DFT results

## Hf on Si's site near the interface of SiO2 on the polar faces of 4H-SiC, 2.5 Å into the amorphous SiO2 from interface 2, the C face, (000-1), of 4H-SiC against SiO2, at a site bonded to 1 C + 3 O
TASK results
remark: one site in one model; a metastable level in HSE06; includes a wider rearrangement of the stack; its rebonding leaves an atom further out short of a bond; the same calculation in HSE06 missed its lab check
Fermi level above the 4H-SiC VBM at which charge states +1 and 0 have equal formation energy: 1.31 eV
Fermi level above the 4H-SiC VBM at which charge states 0 and -1 have equal formation energy: 0.64 eV